Simulation summary

## SrCuScF6 [P-1]
DFT-r2SCAN results
remark: the magnetic order is undecided
magnetic moment: 0.03 μB/atom

## HfMo [Pm-3m, cubic], no spin
DFT-r2SCAN results
E_f: 0.06 eV atom⁻¹

## Ge13Si4 [Fd-3m, cubic], no spin
DFT-r2SCAN results
cell volume per atom: 25.4 Å3/atom

## Ca8FeBi3ON2(1 0 1) surface [P4/mmm, tetragonal]
r²SCAN+rVV10 results
E_surf: 0.86 J/m²

## Nb3Sb [Pm-3n, cubic]
DFT-r2SCAN results
magnetic moment: 0.00 μB/atom

## In5BiSe [P6/mmm, hexagonal]
r²SCAN+rVV10 results
cell volume per atom: 27.8 Å3/atom

## AgCuFe2Se4 [I-4, tetragonal]
HSEsol results
theoretical VBM–CBM gap: 1.35 eV

## TiNbO4 [C2/m, monoclinic]
r²SCAN+U results
bulk modulus: 234 GPa

## TeO3 [R-3]
r²SCAN+rVV10 results
calculated density: 5.31 g cm⁻³
energy of cohesion: 3.70 eV atom⁻¹
expt.: TeO3 (amorphous, α): density 5.075 g/cm³ (289 K)

## cubic niobium(III) nitride
DFT-r2SCAN results
magnetic moment: 0.00 μB/atom

## SrCaSi [Pnma, orthorhombic]
DFT-r2SCAN results
E_f: -0.55 eV atom⁻¹

## CrMoF7 [P-1]
HSE06+D3 results
theoretical minimum direct energy gap: 2.24 eV
calculated density: 3.86 g cm⁻³

## MgSn2Sb2 [R-3m]
r²SCAN+rVV10 results
cell volume per atom: 28.0 Å3/atom

## dicalcium silicide [Fm-3m, cubic]
HSEsol results
magnetic moment: 0.00 μB/atom

## BaNiTe3 [C2/m, monoclinic]
DFT-r2SCAN results
E_f: -0.93 eV atom⁻¹

## Fe2MnSn [Cmcm, orthorhombic]
DFT-r2SCAN results
calculated density: 8.10 g cm⁻³
E_hull (compound itself excluded from the hull): 68 meV atom⁻¹
energy of cohesion: 3.91 eV atom⁻¹
total density of states (TDOS) at EF: 0.77 per eV per atom